{"compound": "orthorhombic ScPdAg", "space_group": "#63", "system": "(010) facet, 13.7 Å thick", "method": "MS-B86bl", "electronic DOS in a window of about ±0.2 eV centered on the Fermi energy [states/eV per atom]": 0.669}
{"compound": "tetragonal ZrTiCu", "space_group": "#129", "method": "DFT (r2SCAN)", "electronic DOS in a window of about ±0.2 eV centered on the Fermi energy [states/eV per atom]": 0.622}
{"compound": "trigonal discandium carbide", "space_group": "#164", "system": "(10-10) facet, 8.5 Å thick", "method": "DFT (LDA)", "electronic DOS in a window of about ±0.2 eV centered on the Fermi energy [states/eV per atom]": 1.152}
{"compound": "rhombohedral Mg4YCu2", "space_group": "#166", "system": "(10-11) facet, 8.1 Å thick", "method": "DFT (LDA)", "electronic DOS in a window of about ±0.2 eV centered on the Fermi energy [states/eV per atom]": 0.624}
{"compound": "tetragonal La2ScAg", "space_group": "#99", "system": "(110) facet, 20.1 Å thick", "method": "WC", "electronic DOS in a window of about ±0.2 eV centered on the Fermi energy [states/eV per atom]": 1.375}
{"compound": "CrN", "space_group": "I4/m", "system": "(110) surface, 15.9 Å film", "method": "SOGGA", "electronic DOS in a window of about ±0.2 eV centered on the Fermi energy [states/eV per atom]": 0.893}
{"compound": "MgIr2", "space_group": "P63/mmc", "system": "(10-10) surface, 8.9 Å film", "method": "hybrid DFT (HSE06)", "electronic DOS in a window of about ±0.2 eV centered on the Fermi energy [states/eV per atom]": 0.480}
{"compound": "EuPdGe3", "space_group": "I4mm", "method": "DFT (r2SCAN)", "remark": "doubtful", "electronic DOS in a window of about ±0.2 eV centered on the Fermi energy [states/eV per atom]": 0.499, "spin polarization near the Fermi level [%]": 28.85}
{"compound": "tetragonal ZrPt5Zn4", "space_group": "#123", "system": "(110) facet, 8.2 Å thick", "method": "DFT (r2SCAN)", "electronic DOS in a window of about ±0.2 eV centered on the Fermi energy [states/eV per atom]": 0.447}
{"compound": "FeNiCu2", "space_group": "P4mm", "system": "(110) surface, 5.3 Å film", "method": "DFT (LDA)", "electronic DOS in a window of about ±0.2 eV centered on the Fermi energy [states/eV per atom]": 0.777, "spin polarization near the Fermi level [%]": -49.44, "highest spin magnetic moment among all atomic sites [μB]": 2.982}
{"compound": "orthorhombic Ti2TaAl3", "space_group": "#65", "system": "(010) facet, 5.9 Å thick", "method": "DFT-PBEsol", "electronic DOS in a window of about ±0.2 eV centered on the Fermi energy [states/eV per atom]": 0.933}
{"compound": "hexagonal TaRu5", "space_group": "#189", "system": "(10-10) facet, 8.2 Å thick", "method": "DFT (r2SCAN)", "electronic DOS in a window of about ±0.2 eV centered on the Fermi energy [states/eV per atom]": 1.228}